{"compound": "beta-trisilicon tetranitride", "space_group": "P6_3/m, no. 176", "system": "Pb-for-Si substitution, neutral charge state", "method": "GGA-PBEsol", "remark": "its small supercell probably lowers the symmetry", "on-site force constant of Pb (softest direction) [eV/Å²]": 21.9, "on-site force constant of Pb (intermediate direction) [eV/Å²]": 26.9, "on-site force constant of Pb (stiffest direction) [eV/Å²]": 31.8}